[r2SCAN+rVV10] AlPt3O8 [R-3m]: work function W of the 2D sheet = 7.76 eV, net magnetic moment of the monolayer = 1 μB per formula unit, monolayer thickness t (top to bottom atomic plane) = 1.95 Å, relaxation strain of the exfoliated layer = -0.3 %, d_interlayer (bulk) = 4.27 Å, min. interlayer contact length = 2.93 Å
[r2SCAN+rVV10] PtAlTe4 [C2/m]: work function W of the 2D sheet = 5.27 eV, monolayer thickness t (top to bottom atomic plane) = 3.30 Å, d_interlayer (bulk) = 5.60 Å, min. interlayer contact length = 3.49 Å
[r2SCAN+rVV10] MnNbTe2 [Cmce]: work function W of the 2D sheet = 4.47 eV, net magnetic moment of the monolayer = 2.74 μB per formula unit, monolayer thickness t (top to bottom atomic plane) = 4.87 Å, d_interlayer (bulk) = 7.44 Å, min. interlayer contact length = 4.01 Å
[r2SCAN+rVV10] Co2NiSe6 [C2/m]: work function W of the 2D sheet = 5.67 eV, monolayer thickness t (top to bottom atomic plane) = 2.73 Å, d_interlayer (bulk) = 5.23 Å, min. interlayer contact length = 2.97 Å
[r2SCAN+rVV10] GaMnSe3 [Cmc2_1]: work function W of the 2D sheet = 5.54 eV, net magnetic moment of the monolayer = 4 μB per formula unit, monolayer thickness t (top to bottom atomic plane) = 7.25 Å, d_interlayer (bulk) = 9.69 Å, min. interlayer contact length = 3.80 Å
[r2SCAN+rVV10] FeMnSe4 [P2/m]: work function W of the 2D sheet = 5.27 eV, net magnetic moment of the monolayer = 3.02 μB per formula unit, monolayer thickness t (top to bottom atomic plane) = 2.82 Å, relaxation strain of the exfoliated layer = -1.7 %, d_interlayer (bulk) = 5.58 Å, min. interlayer contact length = 3.49 Å